Calculated properties

| Formula | Symmetry | System | Theory | Remark | Result |
|---|---|---|---|---|---|
| cubic AlAs (aluminum arsenide) | F4̄3m | V_Al at the As core of the 30° Shockley partial dislocation, Burgers vector 1/6⟨112⟩, line along ⟨110⟩, glide plane (111), core structure: glide set, with its core atoms paired along the line, one defect per 16.1 Å of line | HSE06 on r²SCAN geometries | not checked against measurements | equilibrium charge state q at the dislocation core for EF = E_VBM + Eg/2 -2 e; ground-state charge of the defect in bulk material away from the dislocation, EF at the middle of the band gap -2 e; +3/+1 charge-state transition energy in the bulk crystal, away from the dislocation, referenced to the bulk valence band edge 0.50 eV; +1/-1 charge-state transition energy in the bulk crystal, away from the dislocation, referenced to the bulk valence band edge 0.79 eV; -1/-2 charge-state transition energy in the bulk crystal, away from the dislocation, referenced to the bulk valence band edge 1.03 eV; -2/-3 charge-state transition energy in the bulk crystal, away from the dislocation, referenced to the bulk valence band edge 1.37 eV |
| amorphous Si3N4 with 4.3 NH2 and 4.3 NH per nm² | - | reaction N-H* + InMe3 → N-InMe2* + CH4 (first ligand exchange), 1.16 nm² supercell | r²SCAN+rVV10 | not checked against measurements; its edge-sharing tetrahedra may be unusually reactive; one patch of a glass that a learned potential made | reaction energy with reactants and products at infinite separation -1.52 eV; relative energy of the adsorbed product state before desorption (separated reactants = 0) -1.74 eV; energy cost of releasing the product molecule from the surface into the gas phase 0.22 eV |
| acetone adsorbed on bare monoclinic ZrO2(-111) | - | molecularly adsorbed at 0.75 per nm² | r²SCAN+rVV10 | a bond of the surface opens | d_min(O_ads-Zr_surf) 1.98 Å; d_min(C_ads-O_surf) 1.46 Å; largest change in C–O bond distance upon adsorption 0.166 Å; largest change in C–C bond distance upon adsorption 0.015 Å |
| O interstitial near the amorphous HfO₂/amorphous In₂O₃ interface | - | 6.8 Å deep in the a-In₂O₃ layer measured from interface 1, with bonds to 1 In and 2 O when charged +2, and to 4 In when charged -2 | HISS | one site in one model; one charge is only metastable; the glass itself may hold the carrier; includes a wider rearrangement of the stack; the defect moves or rebonds away from this site; not converged with the cell's size; its depth differs with its charge; the same calculation in HSE06 missed its lab check | Et − Ev (0/-1), a-In₂O₃ 3.51 eV |
| a-In–Ga–Zn–O with cation ratio In:Ga:Zn = 4:1:1 | - | O atom (neighbours Ga at 1.88 Å (which has 4 O), Ga at 1.98 Å (4 O), Zn at 2.10 Å (4 O), In at 2.18 Å (5 O); 2.41 Å from the defect) at an O vacancy holding one H (charge +1; as H on metal; the missing O was bonded to 2 In, 1 Ga and 1 Zn; nearest metals Ga at 1.6 Å, Zn at 2.1 Å, In at 2.4 Å, In at 2.5 Å and Ga at 3.2 Å) | HSE06 on r²SCAN geometries | such values missed their lab check; a learned potential made the glass | ¹⁷O quadrupole coupling constant (C_Q) 2.00 MHz; quadrupolar asymmetry 0.45 |
| gaseous MoCl5(thf)⁻ | - | triplet, anion of: pentachloro(tetrahydrofuran)molybdenum | ωB97X-D3(BJ) | - | highest chlorine atomic spin population (Hirshfeld) 0.10; Hirshfeld spin population on the tetrahydrofuran ligand 0.03 |
| HfZrO₄ (HZO) | Pc | C atom occupying an O lattice site adjacent to an Y atom occupying a Zr lattice site (C_{O}–Y_{Zr}), polar orthorhombic phase, Hf and Zr in alternate (001) planes, charge +2, spin 1/2, on the O site with 2 Hf and 2 Zr at a mean 2.19 Å, about C1 symmetry, nucleus: Zr with 6 O at 2.06 to 2.19 Å and 1 C at 2.34 Å, 2.34 Å from the atom with the most spin | r²SCAN on HSE06 geometries | the isotropic part is numerically unsure by about 3 MHz; the isotropic part lacks core polarization; in a test radical the isotropic part was over 25% off the all-electron value | ⁹¹Zr Fermi contact term A_iso 0.94 MHz |
| amorphous SiOCN (hydrogen content 11 at.%, cell composition Si₄₀O₄₀N₁₈C₁₀H₁₄) | - | reaction Si-C + HCl → Si-Cl + H-C of one molecule with one Si-C bond, scissile bond of 1.98 Å chosen to give a low-energy transition structure, attacked Si center bearing 3 O and 1 C, departing C bearing 2 H and 2 Si, angled 101°, 102° and 140° from that bond | rev-vdW-DF2 on r²SCAN+rVV10 geometries | barely checked against measurements; the glass is a bond-switching model; probably about 0.2 eV too low, to judge by coupled cluster on molecules; includes a lasting rearrangement of the glass; a higher saddle may lie on the way | energy of the activated complex relative to the free gas and the bare glass 1.12 eV |
| tetragonal ZrSiO₄ (zirconium silicate) | I4₁/amd | Al atom occupying a Si lattice site adjacent to H in an interstitial position (Al_{Si}–Hᵢ), charge -1, spin 1/2, about C1 symmetry, nucleus: Al with 4 O at 1.71 to 1.78 Å, part of the defect, 3.86 Å from the atom with the most spin | DD-PBE0 on HSE06 geometries | this charge is never the stable one; the isotropic part lacks core polarization | isotropic ²⁷Al HFCC 3.36 MHz; ²⁷Al anisotropic hyperfine constant b (A∥ = a + 2b) 0.49 MHz |
| a-Ga-Zn-O (cation ratio Ga:Zn = 1:2) | - | Ga atom (bonded to 4 O; 4.00 Å from the defect) at interstitial H (charge -1; as a hydroxyl; nearest metals Ga at 2.4 Å, Zn at 2.5 Å, Zn at 2.5 Å, Zn at 2.7 Å and Zn at 2.7 Å) | HSE06 on r²SCAN geometries | such values missed their lab check; a learned potential made the glass; metals trap two of the electrons, and in HSE06 such forms are almost never as stable as charge +1; includes a lasting rearrangement of the glass | C_Q (e²qQ/h) of ⁷¹Ga -21.7 MHz |
| adsorbed MoO₂Br₂ on Mo(321) with preadsorbed CO at 7.2 per nm² | - | surface cell area 1.11 nm² | r²SCAN+rVV10//rev-vdW-DF2 | the same calculation in rev-vdW-DF2 missed its lab check on clean surfaces; the layer rearranges into a higher form than its reference, and a lower one may exist; it may split as it lands; an adsorbed state may be short-lived | change in adsorption energy relative to the clean surface (positive = weaker binding) 2.28 eV |
| wurtzite gallium nitride | P6₃mc | Fe atom occupying a Ga lattice site adjacent to a Sc atom occupying a Ga lattice site (Fe_{Ga}–Sc_{Ga}), charge 0, spin 5/2, about C1 symmetry, nucleus: Ga with 4 N at 1.94 to 1.95 Å, 3.21 Å from the atom with the most spin | r²SCAN on HSE06 geometries | - | Voronoi spin population of the atom 0.011 electrons |
| bixbyite In2O3 | Ia-3 | interstitial F next to interstitial H, charge +1, spin 1/2, about C1 symmetry, nucleus: H with 1 O at 0.98 Å, part of the defect, 7.64 Å from the atom with the most spin | HSE | the defect's images may have set the spin's place | ¹H isotropic hyperfine coupling constant -0.04 MHz; axial component b of the ¹H hyperfine tensor (with A∥ = a + 2b) 0.39 MHz; Voronoi spin population of the atom 0.000 electrons |
| (110) surface of germanium with every outermost atom terminated by a single hydrogen atom | - | etch step (*Ge)(*GeH)2Ge• + Cl2(g) → (*Ge)(*GeH)2GeCl + Cl(g) (the dangling bond taking Cl from Cl2), 1.36 nm² surface cell | HSE06-D3(BJ)//r²SCAN+rVV10 with a ωB97M-V cluster correction | not checked against measurements; other bonds change too; without the halogen atom's spin-orbit coupling | ΔE_rxn with reactants and products at infinite separation -1.30 eV; relative energy of the adsorbed product state (separated reactants = 0) -2.77 eV |
| one Ru atom on a substrate-free 1T-SnS₂ single layer with an isolated S vacancy in the upper atomic plane of S | - | - | HSE06+rVV10 on r²SCAN+rVV10 geometries | the same calculation in r2SCAN+rVV10 missed its lab check; a lower state that displaces an atom of the sheet isn't counted | binding strength at the deepest site, measured from the isolated atom (positive if bound) 5.97 eV; energy of the most strongly bound site measured from the adatom state on the pristine sheet -1.83 eV |
| reaction [Ba(H₂O)₉]²⁺ + C₆H₄O₂²⁻ ⇌ [Ba(C₆H₄O₂)(H₂O)₆] + 3 H₂O in aqueous solution | - | ligand, in any protonation state: catecholate | r²SCAN-D4/SMD//B3LYP-D4 with 12 explicit outer waters | the same calculation in ωB97M-V/SMD missed its lab check; the method's mean absolute error on like measurements is 2.9 log units | lg K for complex formation at 25 °C 4.2 |
| hydroxylated α-Al₂O₃(11̄02) (4.1 terminal OH/nm², 4.1 bridging OH/nm²) | - | surface Al atom (bonded to 5 O, and to C of the adsorbate; 1.4 Å below the adsorbate-free surface's top heavy atom) beside reacted AlMe3 (split into C2H6Al (on Al and O) and CH3 (on Al)), at a coverage of 0.82/nm² | HSE06 ΔSCF on r²SCAN+rVV10 geometries | its lab check passed, but had no case like this; its calibration, in a metal, may not carry over; other products may be lower | binding energy Eb of the aluminum 2p3/2 level with respect to the vacuum level of the surface without adsorbates (calibrated to one measured line) 78.64 eV |
| zinc-blende boron phosphide | - | Nb atom occupying a B lattice site (Nb_{B}) | r²SCAN with HSE06 band edges | less sure for a partly filled d or f shell; a charge may not be stable | (+1/+2) CTL above the VBM 0.53 eV; (+1/+2) CTL below the CBM 1.44 eV; (0/+1) CTL above the VBM 0.66 eV; (0/+1) CTL below the CBM 1.30 eV |
| a-In–Ga–Zn–O with cation ratio In:Ga:Zn = 3:1:1 | - | In atom (bonded to 6 O; to 5 O without the defect; 3.73 Å from the defect) at an O vacancy (charge 0; the missing O was bonded to 2 In and 2 Zn; nearest metals Zn at 1.5 Å, In at 1.9 Å, In at 2.3 Å, Zn at 2.3 Å and Zn at 3.5 Å) | r²SCAN | such values missed their lab check, which had only other elements; a learned potential made the glass; it may ionize in a larger cell | indium-115 quadrupolar coupling C_Q 296 MHz; quadrupolar asymmetry 0.60 |
| polar orthorhombic hafnium oxide | Pca2₁ | Ti atom occupying a Hf lattice site adjacent to a Zr atom occupying a Hf lattice site (Ti_{Hf}–Zr_{Hf}), charge -2, spin 1, about C1 symmetry, nucleus: Hf with 7 O at 2.06 to 2.23 Å, 3.38 Å from the atom with the most spin | HSE | hardly checked against measurements for such a metal; the electron may be partly the host's own; the isotropic part lacks core polarization | ¹⁷⁷Hf isotropic hyperfine parameter a_iso 3.53 MHz; dipolar ¹⁷⁷Hf hyperfine coupling constant T (A∥ = a_iso + 2T) -0.11 MHz |
| α-quartz SiO₂(101̄0) with 7.6 × 10¹⁴ vicinal silanols cm⁻² | - | etch step (*O)SiF3 + HF(g) + NH3(g) → *OH + NH3(g) + SiF4(g) (HF breaking the last Si-O back bond, with NH3 as the proton's relay; once the site has reacted with 2 HF), 1.31 nm² surface cell | rev-vdW-DF2//r²SCAN+rVV10 | r2SCAN+rVV10 missed its lab check on barriers; a higher saddle may lie on the way; a proton is already shared or passed in the adsorbed state | Ea (from the adsorbed state) 1.42 eV |
| a-As₂Se₃ | - | reaction As-Se + NH3 → As-NH2 + H-Se of one molecule with one As-Se bond, at the bond with the most stable TS found | rev-vdW-DF2 on r²SCAN+rVV10 geometries | barely checked against measurements; a learned potential made the glass; probably about 0.2 eV too low, to judge by coupled cluster on molecules | activation barrier ΔE‡ referenced to the molecule's most stable precursor state at the bond 1.10 eV |
| 3C-SiC | F-43m | Ag on Si's site, net spin 2 μB at charge -1 and 1 μB at charge -2 | HISS | the spin is unsure; such values missed their lab check | energy released on relaxing charge state -1 from the equilibrium geometry of charge state -2 to its own 0.29 eV; electron–phonon coupling strength (Huang–Rhys factor) in charge state -1, from the geometry of charge state -2 4.6; effective harmonic phonon energy of the q = -1 potential energy curve in the -1/-2 configuration coordinate diagram 53 meV; energy released on relaxing charge state -2 from the equilibrium geometry of charge state -1 to its own 0.31 eV; electron–phonon coupling strength (Huang–Rhys factor) in charge state -2, from the geometry of charge state -1 4.6; effective harmonic phonon energy of the q = -2 potential energy curve in the -1/-2 configuration coordinate diagram 58 meV |
| a-In–Ga–Zn–O with cation ratio In:Ga:Zn = 1:1:2 | - | O atom (bonded to 1 In, 1 Ga and 1 Zn; 3.06 Å from the defect) at interstitial H (charge -1; as H on metal; nearest metals Zn at 1.7 Å, In at 2.0 Å, In at 2.8 Å, Zn at 3.1 Å and Ga at 3.4 Å) | r²SCAN | such values missed their lab check; a learned potential made the glass; usually not the lowest form at this charge | ¹⁷O quadrupole coupling constant (C_Q) 3.95 MHz; quadrupolar asymmetry 0.87 |